Hf2ZrS2Se4, freestanding sheet, +0.75% uniaxial strain in its plane, at right angles to a shortest lattice vector
functional: LDA
calculated smallest direct gap: 1.305 eV

WMoN2Br2 in P-6m2
functional: LDA
density of states within about 0.2 eV of the Fermi level: 0.681 states/eV per atom

Mg3Zn4O7 in Imm2, #44, +0.75% shear strain between [010] and [100]
functional: rigid-ion Morse (force field)
energy relative to the unstrained cell: 0.028 meV/atom
shear stress: 0.100 GPa

Co2SSb2O in Pm, #6, +1.5% biaxial strain in the (010) plane, other dimensions held
functional: PBEsol
remark: doubtful
density of states within about 0.2 eV of the Fermi level: 0.264 states/eV per atom